First-principles data

A neutral vacancy on the Si sublattice (site 4 of 4) in ordered Si0.5Ge0.5 (#1) (32-atom supercell) was studied in PBEsol, where its mean outward shift of the defect site's first shell of neighbours equals -0.538 Å and its largest shift of a host atom equals 1.990 Å.

Within PBE, a neutral vacancy on the Pd sublattice in IrPd2NiGe2 (#115) (24-atom supercell) is found to have a mean outward shift of the defect site's first shell of neighbours of -0.007 Å and a largest shift of a host atom of 0.108 Å.

A neutral vacancy on the Nb sublattice (site 2 of 2) in ordered Ta0.25Nb0.75N (#44) (32-atom supercell) was studied in r2SCAN, where its mean outward shift of the defect site's first shell of neighbours equals 0.037 Å and its largest shift of a host atom equals 0.077 Å.

Within PBEsol, a neutral N vacancy (next to 4 Ge) in Ge5SiN8 (R-3m) (28-atom cell) is found to have a mean outward shift of the defect site's first shell of neighbours of -0.024 Å and a largest shift of a host atom of 0.153 Å.

Within PBE+D3(BJ), a neutral vacancy on the Ni sublattice in CdI2-type nickel dioxide (biaxial ε∥ = -0.5% on (0001), 27 atoms/cell) is found to have a mean outward shift of the defect site's first shell of neighbours of 0.101 Å and a largest shift of a host atom of 0.104 Å.

Within PBEsol, a neutral vacancy on the Te sublattice (site 1 of 3) in ordered CdSe0.5Te0.5 (#1) (24-atom supercell) is found to have a mean outward shift of the defect site's first shell of neighbours of -0.127 Å and a largest shift of a host atom of 0.896 Å.

Within r2SCAN, a neutral vacancy on the As sublattice (next to 2 Ga and 2 In) in ordered In0.25Ga0.75As (#38) (32-atom supercell) is found to have a mean outward shift of the defect site's first shell of neighbours of -0.250 Å and a largest shift of a host atom of 0.562 Å.

Within PBEsol, a neutral Sn-on-Ge antisite (next to 3 Ge and 1 Sn) in ordered Sn0.25Ge0.75 (#160) (28-atom supercell) is found to have a mean outward shift of the defect site's first shell of neighbours of 0.127 Å and a largest shift of a host atom of 0.130 Å.